DFT-r2SCAN run on Sc4RhZn3 (space group Pmmm) finished: formation energy per atom = -0.56 eV atom⁻¹
DFT-r2SCAN run on Ac6TcO12 (space group R-3) finished: formation energy per atom = -3.21 eV atom⁻¹
r²SCAN+U run on Sr3FeO4F (space group I4/mcm) finished: formation energy per atom = -2.93 eV atom⁻¹
DFT-r2SCAN run on CaRh3Ge6 (space group Cmcm) finished: formation energy per atom = -0.43 eV atom⁻¹
r²SCAN+rVV10 run on C6H8ClNO3 (space group P21/c) finished: formation energy per atom = -0.50 eV atom⁻¹
DFT-r2SCAN run on Y4Cu2AuSb8 (space group I-42m) finished: formation energy per atom = -0.73 eV atom⁻¹
DFT-r2SCAN run on Ba3Ga3Si (space group Imm2) finished: formation energy per atom = -0.52 eV atom⁻¹
r²SCAN+U run on Cr2MoF8 (space group C2/m) finished: formation energy per atom = -2.80 eV atom⁻¹
r²SCAN+rVV10 run on C7H9CuIN (space group C2/c) finished: formation energy per atom = -0.10 eV atom⁻¹
DFT-r2SCAN run on Pd3InAl (space group P21/m) finished: formation energy per atom = -0.63 eV atom⁻¹
DFT-r2SCAN run on Ba3Mg3Zn2 (space group Cmcm) finished: formation energy per atom = -0.04 eV atom⁻¹
r²SCAN+rVV10 run on Ag2PbRhCl8 (space group P-1) finished: formation energy per atom = -0.88 eV atom⁻¹
DFT-r2SCAN run on Sc3IrIn3Ge2 (space group P-62m) finished: formation energy per atom = -0.68 eV atom⁻¹
r²SCAN+U+rVV10 run on HgTi2I6 (space group C2/m) finished: formation energy per atom = -0.75 eV atom⁻¹
DFT-r2SCAN run on AcVO4 (space group I41/amd) finished: formation energy per atom = -3.29 eV atom⁻¹
DFT-r2SCAN run on Ti4CoNi (space group P4/mmm) finished: formation energy per atom = -0.27 eV atom⁻¹
DFT-r2SCAN run on AgCuS4 (space group P2/c) finished: formation energy per atom = -0.08 eV atom⁻¹
DFT-r2SCAN run on Y5Zn2Se2 (space group Cmce) finished: formation energy per atom = -1.02 eV atom⁻¹
DFT-r2SCAN run on Sr2Pd5Sb3 (space group Ibam) finished: formation energy per atom = -0.76 eV atom⁻¹
DFT-r2SCAN run on Ba2Ag3Al4Ge (space group P-4m2) finished: formation energy per atom = -0.26 eV atom⁻¹
DFT-r2SCAN run on Li2YbTaF8 (space group I-4) finished: formation energy per atom = -3.47 eV atom⁻¹
r²SCAN+U run on HgCdNiF6 (space group P-31c) finished: formation energy per atom = -2.10 eV atom⁻¹
DFT-r2SCAN run on FeNi15Al4 (space group P4/mmm) finished: formation energy per atom = -0.36 eV atom⁻¹
DFT-r2SCAN run on Sc2SiAs (space group Cmcm) finished: formation energy per atom = -1.20 eV atom⁻¹